Simulation summary

a 3-atom Pd cluster on bare InP(110), lowest form found, including any reaction with the surface; r²SCAN+rVV10 (remark: this method missed its lab check; an atom lies within the surface; includes the cost of raising sunken adatoms to the surface; it reacts with the surface, and a lower structure may well be missing); binding energy per atom relative to isolated adatoms (positive = bound) 0.24 eV
a 3-atom Fe cluster on bare RuO2(110), lowest form found, unreacted with the surface; r²SCAN+rVV10 (remark: this method missed its lab check; rests on an intact structure that is metastable against reacting with the surface; the slab's magnetism may be an artefact); binding energy per atom relative to isolated adatoms (positive = bound) 0.18 eV; dissociation energy for loss of one atom as an isolated adatom 0.42 eV; energy per atom above the bulk-metal reference 0.55 eV; E_bind per atom, free-atom reference (positive = stable) 4.34 eV
Fe_2 on clean W-terminated WC(0001), lowest-lying isomer found, unreacted with the support; RPBE (remark: the same calculation in r2SCAN+rVV10 missed its lab check); binding energy per atom relative to isolated adatoms (positive = bound) 0.09 eV; dissociation energy for loss of one atom as an isolated adatom 0.17 eV; energy per atom above the bulk-metal reference 0.47 eV; E_bind per atom, free-atom reference (positive = stable) 3.80 eV
Ir_5/m-WO3(001) (clean surface), lowest-lying isomer found, unreacted with the support; DFT-PBEsol (remark: the same calculation in r2SCAN+rVV10 missed its lab check; an atom lies within the surface); binding energy per atom relative to isolated adatoms (positive = bound) 1.25 eV; dissociation energy for loss of one atom as an isolated adatom 1.98 eV
Zn_5 cluster on the clean GaAs(110) surface, lowest-lying isomer found, unreacted with the support; rev-vdW-DF2 (remark: the same calculation in r2SCAN+rVV10 missed its lab check; a cluster changed between flat and heaped in this method; the flat form isn't level); binding energy per atom relative to isolated adatoms (positive = bound) 0.01 eV; energy per atom above the bulk-metal reference 0.42 eV; E_bind per atom, free-atom reference (positive = stable) 0.68 eV; energy to split into supported clusters of 3 and 2 atoms 0.10 eV
cluster of 2 zinc atoms on the otherwise adsorbate-free (110) face of rutile TiO2, lowest-lying isomer found, unreacted with the support; HSE06+D3(BJ)//r²SCAN+rVV10 (remark: the same calculation in r2SCAN+rVV10 missed its lab check; depends on the slab's thickness); binding energy per atom relative to isolated adatoms (positive = bound) 0.22 eV; dissociation energy for loss of one atom as an isolated adatom 0.44 eV; E_bind per atom, free-atom reference (positive = stable) 0.54 eV
a 5-atom Mn cluster on TiN(111), with a full layer of O in the places of the next N, lowest form found, unreacted with the surface; RPBE (remark: the same calculation in r2SCAN+rVV10 missed its lab check; an idealized termination); binding energy per atom relative to isolated adatoms (positive = bound) -0.11 eV; dissociation energy for loss of one atom as an isolated adatom -0.03 eV; E_bind per atom, free-atom reference (positive = stable) 1.97 eV; energy to split into supported clusters of 3 and 2 atoms 0.13 eV
Nb_6 cluster adsorbed on Cu(100), lowest-lying isomer found, unreacted with the support; DFT-PBEsol (remark: the same calculation in r2SCAN+rVV10 missed its lab check); binding energy per atom relative to isolated adatoms (positive = bound) 2.06 eV; dissociation energy for loss of one atom as an isolated adatom 2.91 eV; energy per atom above the bulk-metal reference 1.24 eV; energy to split into supported clusters of 4 and 2 atoms 1.76 eV; energy to split into supported clusters of 3 and 3 atoms 2.68 eV
Ru_3 on W(110)-(2×1)-O (0.5 ML, threefold hollow sites), lowest-energy structure found, surface reactions included; DFT-PBEsol (remark: the same calculation in r2SCAN+rVV10 missed its lab check; may include a change of the surface itself; it reacts with the surface, and a lower structure may well be missing); binding energy per atom relative to isolated adatoms (positive = bound) 0.25 eV
Mn_3 cluster on the bare TiSi2(001) surface of the C54 phase, lowest-lying isomer found, unreacted with the support; r²SCAN+rVV10 (remark: this method missed its lab check; rests on an intact structure that is metastable against reacting with the surface; the thin slab distorts; the surface is metastable, as it has a lower form); binding energy per atom relative to isolated adatoms (positive = bound) 0.50 eV; dissociation energy for loss of one atom as an isolated adatom 0.77 eV; E_bind per atom, free-atom reference (positive = stable) 2.99 eV
a 4-atom Ti cluster on monolayer WS2, lowest form found, unreacted with the surface; r²SCAN+rVV10 (remark: this method missed its lab check; the intact adatom is only metastable); binding energy per atom relative to isolated adatoms (positive = bound) 1.24 eV
a 5-atom Sb cluster on Ru(0001), with a quarter layer of O in hcp hollows (2×2), lowest form found, unreacted with the surface; r²SCAN+rVV10 (remark: this method missed its lab check; the slab's magnetism may be an artefact); binding energy per atom relative to isolated adatoms (positive = bound) -0.25 eV; dissociation energy for loss of one atom as an isolated adatom -0.32 eV; E_bind per atom, free-atom reference (positive = stable) 3.88 eV